{"formula": "α-Al2O3", "sg": "R-3c", "case": "interstitial H", "xc": "r²SCAN with HSE06 band edges", "emission FWHM at 300 K for hole capture in charge state -1 [eV]": 0.99}
{"formula": "NaZnP", "sg": "P4/nmm, tetragonal", "case": "Zn interstitial", "xc": "r²SCAN with HSE06 band edges", "remark": "further charges may be stable", "emission FWHM at 300 K for hole capture in charge state 0 [eV]": 0.28}